Crystal & Space group & Theory & Remark & Net moment [μB per atom] \\
\hline
Al1 Ti1 V2 & I4/mmm & PBEsol & - & 0.00 \\
YMo4N5 & P4/mmm & r2SCAN & - & 0.00 \\
Fe2 Nb3 Pd1 & Fd-3m & r2SCAN & the magnetic order is undecided & 0.58 \\
Cr1 Pd1 Se3 & P2_1/m & r2SCAN+rVV10 & - & 0.00 \\
Bi2 Mg1 Pd1 & I4/mmm & r2SCAN+rVV10 & - & 0.00 \\
Ni3 O5 Zr1 & P-1 & r2SCAN+U & - & 0.00 \\
Ga1 Ge1 Mn4 & P2/m & r2SCAN & - & 0.00 \\
Cr1 O6 Pt2 Ti1 & Cmmm & r2SCAN+U & - & 0.22 \\
N5 Ti4 Y1 & P-1 & r2SCAN & - & 0.00 \\
Cl10 H12 N3 Ta3 & R-3m & r2SCAN & - & 0.00 \\
Mo1 N2 V1 & P6_3/mmc & r2SCAN & - & 0.00 \\
Co4 Ga1 Mo1 Ta1 Zn1 & P4/mmm & r2SCAN & - & 0.50 \\
B6 Nb4 Rh3 & Cc & r2SCAN & - & 0.00 \\
Ni3 Sc3 Y2 & Pccn & r2SCAN & the magnetic order is undecided & 0.06 \\
Bi5 Ca3 La1 Mn1 & Pmm2 & r2SCAN & - & 0.02 \\
C1 O4 Ti1 & Pbca & r2SCAN+rVV10 & - & 0.00 \\
Sb3 Sr1 Zn1 & Pbcm & r2SCAN & - & 0.00 \\
AlPO4 & I-4 & r2SCAN+rVV10 & - & 0.00 \\
Co4 Ge3 Mg3 & I4/mmm & r2SCAN & the magnetic order is undecided & 0.25 \\
Al1 Mg1 Nb1 O6 Zn1 & R3 & PBEsol & - & 0.00 \\
BaCo4N2 & P1 & r2SCAN & the magnetic order is undecided & 0.98 \\
B4 C3 Ti3 W2 & P-6m2 & r2SCAN & - & 0.00 \\
CoPd4Ga3 & Pbam & r2SCAN & - & 0.00 \\
LaV3SiBi & Pmmn & r2SCAN & the magnetic order is undecided & 0.00 \\